formula; symmetry; case; theory; remark; energy of formation [eV]
rhombohedral MoS2; -; neutral vacancy on the Mo sublattice (V_Mo), under -1% of biaxial strain in the (0001) plane, 36-atom cell, Mo-rich; PET-OMat-S (machine-learned potential); doubtful: it includes the strain energy of another functional's geometry; 6.1
Cs2HgGeCl6; No. 38; neutral interstitial Cu atom (Cu_i), 30-atom cell, from the pure elements; SevenNet-l3i5 (machine-learned potential); -; 1.5
Mg3ZnO4; Cmmm; neutral Zn vacancy, 32-atom cell, from the pure elements; GGA-PBEsol; -; 5.3
GaAl5P6; No. 156; neutral Al-on-P antisite defect (Al_P) (site 5 of 6), 36-atom cell, from the pure elements; PET-OMat-S (machine-learned potential); -; 3.1
tetragonal BiOBr; P4/nmm; neutral H interstitial, 24-atom cell, from the pure elements; PET-OMat-S+D3(BJ) (machine-learned potential); -; 1.2
ordered Sn0.25Si1.25Ge0.5C; No. 156; neutral vacancy on the Ge sublattice (V_Ge) (3-fold site), 48-atom cell, from the pure elements; r²SCAN; doubtful; -1.4
Cs2SiAs2; No. 72; neutral vacancy on the Cs sublattice (V_Cs), 30-atom cell, from the pure elements; MACE-MPA-0+D3(BJ) (machine-learned potential); -; 1.4
ZnTe; No. 186; neutral native Te interstitial (Te_i), 36-atom cell, Te-rich; GGA-PBEsol; -; 2.4